Computed values

PdCs2I2Br2 (Pmm2) by hybrid DFT (HSE06) → calculated min. direct gap 2.40 eV, calculated band gap with SOC 1.98 eV, calculated spin-orbit-corrected direct band-gap energy 2.24 eV